[r²SCAN] TaBa2N3 (C2/c), neutral N-site vacancy (V_N), N-rich: formation enthalpy = 3.7 eV
[r²SCAN] cadmium oxyorthosilicate (P4/nmm), neutral Cd-site vacancy (V_Cd), Cd-rich: formation enthalpy = 5.2 eV
[r²SCAN] MnFe6Ga6 (Immm), neutral Fe vacancy, Fe-rich: formation enthalpy = 1.8 eV
[r²SCAN] Bi2Ti4O11 (C2/m), neutral O vacancy, O-rich: formation enthalpy = 3.8 eV
[r²SCAN] AlSc4N3 (P63/mmc), neutral N-site vacancy (V_N), N-rich: formation enthalpy = 4.7 eV
[r²SCAN+rVV10] Y7Cu2Te2 (Imm2), neutral Cu vacancy, Cu-rich: formation enthalpy = 1.2 eV
[r²SCAN+U] Fe4K2O7 (P-31m), neutral O-site vacancy (V_O), O-rich: formation enthalpy = 3.8 eV
[r²SCAN+rVV10] Sn2Zn2SbP3 (C2), neutral Zn-site vacancy (V_Zn), Zn-rich: formation enthalpy = 2.2 eV
[r²SCAN] TiCu4Te4 (I-42m), neutral Cu-site vacancy (V_Cu), Cu-rich: formation enthalpy = 0.4 eV
[r²SCAN+U] Cr2FeLi3O6 (C2/m), neutral O-site vacancy (V_O), O-rich: formation enthalpy = 5.1 eV
[r²SCAN+rVV10] Zn2BaO3 (Immm), neutral Zn-site vacancy (V_Zn), Zn-rich: formation enthalpy = 4.4 eV
[r²SCAN+rVV10] Ga2Ag2TeSe3 (C2), neutral Ag-site vacancy (V_Ag), Ag-rich: formation enthalpy = 0.5 eV
[r²SCAN+rVV10] Pt2HgS3 (P-3m1), neutral S-site vacancy (V_S), S-rich: formation enthalpy = 2.5 eV
[r²SCAN] spinel nickel orthogermanate, neutral O-site vacancy (V_O), O-rich: formation enthalpy = 4.0 eV
[r²SCAN] anti-CdI2-type dititanium monoxide, neutral O-site vacancy (V_O), O-rich: formation enthalpy = 5.8 eV
[r²SCANh] AuCdCsS2 (Cmme), neutral Cd-site vacancy (V_Cd), Cd-rich: formation enthalpy = 3.2 eV
[r²SCAN+rVV10] Tl6PbI8 (Fm-3m), neutral I vacancy, I-rich: formation enthalpy = 2.6 eV
[r²SCAN] Nb5Ba5O17 (Immm), neutral O-site vacancy (V_O), O-rich: formation enthalpy = 5.0 eV
[r²SCAN] V2GeN (P63/mmc), neutral N vacancy, N-rich: formation enthalpy = 2.9 eV
[r²SCAN] Al2RhMn (P4/mmm), neutral Mn-site vacancy (V_Mn), Mn-rich: formation enthalpy = 1.2 eV
[r²SCAN] In9Ir4Nd11 (Cmmm), neutral Nd-site vacancy (V_Nd), Nd-rich: formation enthalpy = 1.9 eV
[r²SCAN] Zr8Sn4CN3 (P-3m1), neutral N vacancy, N-rich: formation enthalpy = 3.8 eV
[r²SCAN+rVV10] Mg3CdTe4 (P-4m2), neutral Cd vacancy, Cd-rich: formation enthalpy = 3.3 eV
[r²SCAN+U] maricite-type VMnAgO4, neutral Mn-site vacancy (v_Mn), Mn-rich: formation enthalpy = 4.4 eV